First-principles data

At the optPBE-vdW level, tetragonal La$_2$AsSe (P4/mmm, #123) shows a calculated band gap of 0.0 eV. According to r²SCAN, rhombohedral Ta$_2$ZrWC$_3$ (R3m, #160) (on the lattice of Ta2NbWC3) has a phonon-limited resistivity at 300 K of 72 μΩ cm.